Computed values

SevenNet-0 (machine-learned potential) run on Ni4Sn2YZn [R-3m] finished: shear modulus (Hill average) = 17.71 GPa, Young's modulus (Hill average) = 49.96 GPa, elastic constant C11 = 157.9 GPa, elastic constant C12 = 111.8 GPa, elastic constant C13 = 64.41 GPa, elastic constant C33 = 98.37 GPa
HSE run on AlAs3Ga2 [P31m], (10-10) surface plane, 6.0 Å thick layer finished: ionization energy = 5.8 eV
PET-OMat-S (machine-learned potential) run on PtSeTe [C2/m], (010) surface, 9.9 Å film finished: surface energy = 0.8 J/m²
rev-vdW-DF2 run on ordered TiSe0.5S2.5 [Pm] finished: energy of mixing from TiS3 and TiSe3 in the P21/m structure = 2.146 meV/atom
SOGGA run on Ga3La4Ni [Pmm2], substitutional Zr impurity at the La site (9-fold site), 1 out of 16 (remark: doubtful: it includes the strain energy of another functional's geometry) finished: substitution energy = 0.4 eV
DFT-LDA run on Au2SnBi2 [P-1] finished: density of states within about 0.4 eV of the Fermi level = 0.414 states/eV per atom
BEEF-vdW run on YCu4 [I4/mmm], (001) surface, 6.7 Å film (remark: doubtful: it includes the strain energy of another functional's geometry) finished: surface energy = 1.2 J/m²
GGA-PBEsol run on Mg3Cd3S4Te2 [Pm], neutral S vacancy (next to 3 Cd and 1 Mg), 24-atom cell finished: calculated widest gap near the Fermi level = 0.704 eV, calculated gap between filled and empty levels = 0.704 eV